Simulation summary

Q: What does r2SCAN+U give for beta-CuB4O7?
A: The lowest optical vibration at Γ is 145 cm⁻¹.

Task: estimate the r2SCAN+U result for LiNiPO4 (Pnma).
Answer: lowest optical vibration at Γ 114 cm⁻¹

Q: What does r2SCAN+rVV10 give for Li2ZnGeO4 (No. 7)?
A: The lowest optical vibration at Γ is 115 cm⁻¹ and the highest vibration at Γ, with the longitudinal shift is 818 cm⁻¹.

Task: estimate the r2SCAN+U result for DyFeO3 orthoferrite.
Answer: lowest optical vibration at Γ 80 cm⁻¹

Task: estimate the vdW-DF3-opt2 result for Sc3AsTe2 (No. 166).
Answer: lowest optical vibration at Γ 100 cm⁻¹ and highest vibration at Γ, without the longitudinal shift 256 cm⁻¹

Task: estimate the r²SCAN result for Cd2MnSnO6 (R3).
Answer: lowest optical vibration at Γ 111 cm⁻¹

Q: What does r²SCAN give for CuZnW2O8 (P1)?
A: The lowest optical vibration at Γ is 81 cm⁻¹.

Task: estimate the r2SCAN+rVV10 result for La3InTe6 (No. 58).
Answer: lowest optical vibration at Γ -17 cm⁻¹ and highest vibration at Γ, with the longitudinal shift 208 cm⁻¹

Task: estimate the r2SCAN+U result for LiMnVF6 (P321).
Answer: lowest optical vibration at Γ 104 cm⁻¹

Q: What does r2SCAN+rVV10 give for MgGa2Se2S2 (No. 166)?
A: The lowest optical vibration at Γ is 38 cm⁻¹, the highest vibration at Γ, with the longitudinal shift is 461 cm⁻¹ and the static permittivity across the layers is 6.62.

Q: What does r²SCAN give for RbGdZnO3 (No. 63)?
A: The lowest optical vibration at Γ is -21 cm⁻¹.

Task: estimate the r2SCAN+rVV10 result for Cu2BeSiTe4 (I-4).
Answer: lowest optical vibration at Γ 63 cm⁻¹, highest vibration at Γ, with the longitudinal shift 456 cm⁻¹ and polar coupling factor 1/ε∞ − 1/ε0 0.00855

Task: estimate the r2SCAN+U result for Ni2SiO4 spinel.
Answer: lowest optical vibration at Γ 169 cm⁻¹

Task: estimate the r²SCAN result for SrMnTeO6 (No. 149).
Answer: lowest optical vibration at Γ 127 cm⁻¹

Task: estimate the r2SCAN+U result for Al3CrO6 (No. 146).
Answer: lowest optical vibration at Γ 291 cm⁻¹

Task: estimate the r2SCAN+U result for double perovskite Ba2MnWO6.
Answer: lowest optical vibration at Γ 88 cm⁻¹

Q: What does r2SCAN+U give for Mn2Ti3O8 (C2/m)?
A: The lowest optical vibration at Γ is 103 cm⁻¹.

Q: What does r²SCAN give for ScCrTeO6 (P-31c)?
A: The lowest optical vibration at Γ is 121 cm⁻¹.

Task: estimate the r²SCAN result for Y4Pd3Ga16 (No. 123).
Answer: lowest optical vibration at Γ 60 cm⁻¹ and highest vibration at Γ, without the longitudinal shift 236 cm⁻¹

Q: What does r2SCAN+rVV10 give for CaBi2Te4 (No. 166)?
A: The lowest optical vibration at Γ is 27 cm⁻¹, the highest vibration at Γ, with the longitudinal shift is 221 cm⁻¹ and the static permittivity across the layers is 15.93.

Task: estimate the r2SCAN+U result for Ba2MnO3 (No. 15).
Answer: lowest optical vibration at Γ 56 cm⁻¹

Q: What does r²SCAN give for Sr4V4O11 (C2/m)?
A: The lowest optical vibration at Γ is -115 cm⁻¹.

Task: estimate the r²SCAN result for Hg2Cd (No. 139).
Answer: lowest optical vibration at Γ 47 cm⁻¹ and highest vibration at Γ, without the longitudinal shift 131 cm⁻¹

Task: estimate the r2SCAN+rVV10 result for K4GeSe4 (No. 218).
Answer: lowest optical vibration at Γ 30 cm⁻¹, highest vibration at Γ, with the longitudinal shift 292 cm⁻¹ and polar coupling factor 1/ε∞ − 1/ε0 0.1191